Simulation summary

Zn2SiTe4 [I-4] was studied in r2SCAN+rVV10, where its K0 equals 40 GPa.